Calculations on adsorbed CH₂CCHNCH₂ on θ-CuAl₂(101) with mixed Al/Cu termination with detailed balance with unit sticking on RPBE//rev-vdW-DF2 (remark: the same calculation in rev-vdW-DF2 missed its lab check on binding energies) yield a log10(kd/s⁻¹) for desorption at 200 °C of 4.8, a log10(kd/s⁻¹) for desorption at 300 °C of 7.4 and a log10(kd/s⁻¹) for desorption at 400 °C of 9.2.
Calculations on vtms adsorbed on Al/Cu-terminated η2-CuAl(001) (axes b < c < a) (vtms: vinyltrimethylsilane, SiC5H12) with detailed balance with unit sticking on rev-vdW-DF2 (remark: this method missed its lab check on binding energies) yield a log10(kd/s⁻¹) for desorption at 200 °C of 0.7, a log10(kd/s⁻¹) for desorption at 300 °C of 3.7 and a log10(kd/s⁻¹) for desorption at 400 °C of 5.8.
With detailed balance with unit sticking on RPBE//rev-vdW-DF2, we obtain for SiH₄* on Si-terminated HfSi(210) (cell axes b < c < a) (remark: the same calculation in rev-vdW-DF2 missed its lab check on binding energies) a log10(kd/s⁻¹) for desorption at 200 °C of 10.5, a log10(kd/s⁻¹) for desorption at 300 °C of 11.5 and a log10(kd/s⁻¹) for desorption at 400 °C of 12.1.
With detailed balance with unit sticking on r²SCAN+rVV10//rev-vdW-DF2, we obtain for CH₃NCH₂(ads) on CoSi₂(110) with Co/Si termination (remark: the same calculation in rev-vdW-DF2 missed its lab check on binding energies) a log10(kd/s⁻¹) for desorption at 200 °C of -3.9, a log10(kd/s⁻¹) for desorption at 300 °C of -0.2 and a log10(kd/s⁻¹) for desorption at 400 °C of 2.4.